Formula; System; Functional; Remark; Dopant scattering potential for electrons (rms matrix element times cell volume, between states 0.74 Å⁻¹ apart and 1.26 eV from the band edge) [eV Å³]
MgZnO₂, Pmc2₁ phase, with 6.25% of Mg replaced by Nb (1.3 × 10^21 cm^-3); ordered alloy, periodic dopants in charge state q = 0, undoped lattice parameters from r2SCAN, w/o SOC; TASK on r²SCAN geometries; not checked against measurements; 74